First-principles data

Formula  Symmetry  System  Method  Result
Mg2Ni3Ga  No. 166  (10-11) surface plane, half a plane of Mg termination above Ni  r2SCAN  electron work function 3.9 eV
MgGa2  No. 194  (10-10) surface plane, half a plane of Mg termination above Ga  r2SCAN  surface formation energy 0.9 J m-2